* Sr$_2$FePaO$_6$ (#225): r2SCAN+U electron effective mass for density of states calculations 11 m_e, effective conduction band density of states (300 K) 9.8e+20 per cm³, separation between the lowest conduction band and the next one of the same spin 0.00 eV, m$_h$* 2.0 m_e, m*$_{DOS}$,h 7.2 m_e, effective valence band density of states (300 K) 4.9e+20 per cm³
* Ba$_2$CaMg$_2$ (#11): r2SCAN meta-GGA V/N 42.9 Å³ per atom
* SrNdH5 (I41md): r2SCAN meta-GGA electron effective mass for density of states calculations 0.78 m_e, effective conduction band density of states (300 K) 1.7e+19 per cm³, gap to the next-higher conduction band 2.12 eV, m$_h$* 0.31 m_e, m*$_{DOS}$,h 0.30 m_e, effective valence band density of states (300 K) 4.1e+18 per cm³
* Ag$_3$HfTe$_4$ (#215): r2SCAN+rVV10 abs. cross section per particle volume (small sphere in water, 400–700 nm) 2.9 μm²/μm³, abs. cross section per particle volume (small sphere in water, 700–1350 nm) 8.2 μm²/μm³